Calculated properties

* monoclinic HfTi₂GeO₈ [Cm, #8]: HSE cell length a 12.27 Å, unit cell dimension b 3.769 Å, lattice constant c 6.584 Å
* Sn2Ge3SeTe4 [Imm2]: GGA-PBEsol V/N 27 Å3/atom
* trigonal MgCd₂HgTe₄ [P3m1, #156]: HSE E_f -0.6 eV per atom
* triclinic Ca₅Li [P1̄, #2]: vdW-DF-cx (remark: doubtful) average DOS within approximately ±0.4 eV of the Fermi level 1.108 states/eV per atom
* orthorhombic BeGeN₂ [Pna2₁, #33], (010)-oriented surface, slab thickness = 5.9 Å: r²SCAN+rVV10 electron affinity χ 3.5 eV
* orthorhombic InAlS₃ [Cmc2₁, #36]: PET-OMat-S+D3(BJ) (machine-learned potential) (remark: without LO-TO splitting) top zone-centre optical mode 476 cm-1
* tetragonal Sr₂FeAlO₆ [P4/mmm, #123], Si_{Al} defect, site fraction 1/4: r²SCAN maximum atom-resolved spin moment 2.897 μB
* BaMgF4 [Cmc21], (010) surface, 21.9 Å film: BEEF-vdW electron affinity χ 1.8 eV